{"compound": "W(CO)2(PH3)⁻ + CO channel of dissociative attachment to W(CO)3(PH3) in the gas phase", "method": "ωB97M-V//ωB97X-D3(BJ)", "remark": "not checked against measurements", "reaction threshold energy from thermochemistry at 0 K [eV]": 0.91}
{"compound": "gas-phase electron-impact dissociative ionization AlCl2(NH3) + e⁻ → NH3⁺ + AlCl2 + 2e⁻", "method": "ωB97M-V//ωB97X-D3(BJ)", "remark": "not checked against measurements", "reaction threshold energy from thermochemistry at 0 K [eV]": 11.24}
{"compound": "gas-phase dissociative electron attachment e⁻ + SeCl(OMe) → SeCl + OCH3⁻", "method": "ωB97M-V//ωB97X-D3(BJ)", "remark": "not checked against measurements", "reaction threshold energy from thermochemistry at 0 K [eV]": 0.79}
{"compound": "gas-phase dissociative ionization e⁻ + ZrF(NMe2) → ZrF + NMe2⁺ + 2 e⁻", "method": "CCSD(T)//ωB97X-D3(BJ)", "remark": "not checked against measurements; a ground state's spin is unsure; the ion is taken intact, though it has a lower isomer", "reaction threshold energy from thermochemistry at 0 K [eV]": 12.68}
{"compound": "dissociative electron attachment to gas-phase GeHF yielding GeF⁻ + H", "method": "r²SCAN-D4//ωB97X-D3(BJ)", "remark": "not checked against measurements", "reaction threshold energy from thermochemistry at 0 K [eV]": 1.63}
{"compound": "gas-phase DEA reaction GeCl3Br + e⁻ → GeCl3 + Br⁻", "method": "B2GP-PLYP-D3(BJ)//ωB97X-D3(BJ)", "remark": "not checked against measurements", "reaction threshold energy from thermochemistry at 0 K [eV]": -0.04}
{"compound": "the gas-phase ion-pair formation e⁻ + GaMe2(hfac) → GaMe(hfac)⁺ + CH3⁻ + e⁻", "system": "hfac: hexafluoroacetylacetonato", "method": "B2GP-PLYP-D3(BJ)//ωB97X-D3(BJ)", "remark": "not checked against measurements", "reaction threshold energy from thermochemistry at 0 K [eV]": 9.68}
{"compound": "the gas-phase dissociative ionization e⁻ + ZnMe2(SMe2) → ZnMe(SMe2)⁺ + CH3 + 2 e⁻", "method": "ωB97M-V//ωB97X-D3(BJ)", "remark": "not checked against measurements", "reaction threshold energy from thermochemistry at 0 K [eV]": 8.16}
{"compound": "Co(NO)(PF3)⁺ + CO + 2e⁻ channel in electron ionization of gas-phase Co(CO)(NO)(PF3)", "method": "ωB97M-V//ωB97X-D3(BJ)", "remark": "not checked against measurements; spin-contaminated", "reaction threshold energy from thermochemistry at 0 K [eV]": 8.49}
{"compound": "gas-phase electron–BCl3(AsH3) collision process yielding the BCl2(AsH3)⁺ fragment ion, a neutral Cl atom and 2 free electrons", "method": "B2GP-PLYP-D3(BJ)//ωB97X-D3(BJ)", "remark": "not checked against measurements", "reaction threshold energy from thermochemistry at 0 K [eV]": 10.49}
{"compound": "the gas-phase dissociative ionization e⁻ + Se(iPr) → Se⁺ + iPr + 2 e⁻", "method": "CCSD(T)//ωB97X-D3(BJ)", "remark": "not checked against measurements", "reaction threshold energy from thermochemistry at 0 K [eV]": 12.12}
{"compound": "the gas-phase dissociative ionization e⁻ + WCp(CO)2(NO) → WCp(CO)2 + NO⁺ + 2 e⁻", "method": "ωB97M-V//ωB97X-D3(BJ)", "remark": "not checked against measurements; far from the other functionals; a ground state's spin is unsure", "reaction threshold energy from thermochemistry at 0 K [eV]": 13.09}
{"compound": "dissociative electron attachment to gas-phase RuOI yielding RuO⁻ + I", "method": "B2GP-PLYP-D3(BJ)//ωB97X-D3(BJ)", "remark": "not checked against measurements; a ground state's spin is unsure; spin-contaminated", "reaction threshold energy from thermochemistry at 0 K [eV]": 1.40}
{"compound": "ion-pair production in the gas phase (e + VOCl2 → VOCl⁺ + Cl⁻ + e)", "method": "r²SCAN-D4//ωB97X-D3(BJ)", "remark": "not checked against measurements; an electronic state is unsure", "reaction threshold energy from thermochemistry at 0 K [eV]": 9.38}
{"compound": "gas-phase dissociative electron attachment e⁻ + Hf(MeCp)2Me(OMe) → Hf(MeCp)Me(OMe) + MeCp⁻", "method": "r²SCAN-D4//ωB97X-D3(BJ)", "remark": "not checked against measurements", "reaction threshold energy from thermochemistry at 0 K [eV]": 2.32}
{"compound": "the gas-phase dissociative electron attachment e⁻ + NbOBr2 → NbOBr + Br⁻", "method": "ωB97M-V//ωB97X-D3(BJ)", "remark": "not checked against measurements", "reaction threshold energy from thermochemistry at 0 K [eV]": 0.82}
{"compound": "the gas-phase dissociative ionization e⁻ + InHI2 → InI2 + H⁺ + 2 e⁻", "method": "CCSD(T)//ωB97X-D3(BJ)", "remark": "not checked against measurements", "reaction threshold energy from thermochemistry at 0 K [eV]": 16.30}
{"compound": "gas-phase dissociative electron attachment e⁻ + EtNH2 → CH2NH2 + CH3⁻", "system": "parent molecule: ethylamine", "method": "r²SCAN-D4//ωB97X-D3(BJ)", "remark": "not checked against measurements", "reaction threshold energy from thermochemistry at 0 K [eV]": 3.25}
{"compound": "gas-phase dissociative ionization e⁻ + GeH2(tBu) → GeH(tBu)⁺ + H + 2 e⁻", "method": "r²SCAN-D4//ωB97X-D3(BJ)", "remark": "not checked against measurements", "reaction threshold energy from thermochemistry at 0 K [eV]": 10.15}
{"compound": "gas-phase ion-pair formation e⁻ + Mo(NtBu)(OH) → Mo(OH)⁻ + NtBu⁺ (rearranged) + e⁻", "method": "PBE0-D3(BJ)//ωB97X-D3(BJ)", "remark": "not checked against measurements", "reaction threshold energy from thermochemistry at 0 K [eV]": 10.12}
{"compound": "gas-phase dissociative ionization e⁻ + MoMeF5 → MoMeF4 + F⁺ + 2 e⁻", "method": "PBE0-D3(BJ)//ωB97X-D3(BJ)", "remark": "not checked against measurements", "reaction threshold energy from thermochemistry at 0 K [eV]": 20.56}
{"compound": "gas-phase dissociative ionization e⁻ + GeH2(SMe2) → GeH(SMe2)⁺ + H + 2 e⁻", "method": "r²SCAN-D4//ωB97X-D3(BJ)", "remark": "not checked against measurements", "reaction threshold energy from thermochemistry at 0 K [eV]": 9.26}
{"compound": "the gas-phase dissociative electron attachment e⁻ + GeF(OH)3 → Ge(OH)3⁻ + F", "method": "r²SCAN-D4//ωB97X-D3(BJ)", "remark": "not checked against measurements", "reaction threshold energy from thermochemistry at 0 K [eV]": 3.00}
{"compound": "SiH⁺ + NSi2H6 + 2e⁻ channel in electron ionization of gas-phase SiH(NSi2H6)", "method": "ωB97M-V//ωB97X-D3(BJ)", "remark": "not checked against measurements", "reaction threshold energy from thermochemistry at 0 K [eV]": 12.41}
{"compound": "gas-phase dissociative ionization e⁻ + SnH2(iPr) → SnH(iPr)⁺ + H + 2 e⁻", "method": "ωB97M-V//ωB97X-D3(BJ)", "remark": "not checked against measurements", "reaction threshold energy from thermochemistry at 0 K [eV]": 9.63}
{"compound": "electron-induced fragmentation of a free Ga(CF3) molecule into a singly charged gallium cation, neutral CF3 and 2 outgoing electrons", "method": "r²SCAN-D4//ωB97X-D3(BJ)", "remark": "not checked against measurements", "reaction threshold energy from thermochemistry at 0 K [eV]": 8.74}
{"compound": "the gas-phase dissociative ionization e⁻ + AlMe2(SiCl3) → AlMe2⁺ + SiCl3 + 2 e⁻", "method": "B2GP-PLYP-D3(BJ)//ωB97X-D3(BJ)", "remark": "not checked against measurements", "reaction threshold energy from thermochemistry at 0 K [eV]": 9.28}
{"compound": "gas-phase dissociative electron attachment e⁻ + Mo(NMe2)3 → Mo(NMe2)2 + NMe2⁻", "method": "PBE0-D3(BJ)//ωB97X-D3(BJ)", "remark": "not checked against measurements", "reaction threshold energy from thermochemistry at 0 K [eV]": 2.67}
{"compound": "gas-phase electron-impact dissociative ionization ZrOCl + e⁻ → O⁺ + ZrCl + 2e⁻", "method": "PBE0-D3(BJ)//ωB97X-D3(BJ)", "remark": "not checked against measurements; a ground state's spin is unsure", "reaction threshold energy from thermochemistry at 0 K [eV]": 21.46}
{"compound": "gas-phase dissociative ionization e⁻ + AlMe2F → AlMe2⁺ + F + 2 e⁻", "method": "r²SCAN-D4//ωB97X-D3(BJ)", "remark": "not checked against measurements", "reaction threshold energy from thermochemistry at 0 K [eV]": 13.05}
{"compound": "gas-phase electron-impact dissociative ionization RuH2Cl2 + e⁻ → H⁺ + RuHCl2 + 2e⁻", "method": "PBE0-D3(BJ)//ωB97X-D3(BJ)", "remark": "not checked against measurements", "reaction threshold energy from thermochemistry at 0 K [eV]": 15.98}
{"compound": "gas-phase DEA reaction SO2Cl2 + e⁻ → SO2Cl + Cl⁻", "method": "B2GP-PLYP-D3(BJ)//ωB97X-D3(BJ)", "remark": "not checked against measurements", "reaction threshold energy from thermochemistry at 0 K [eV]": -1.07}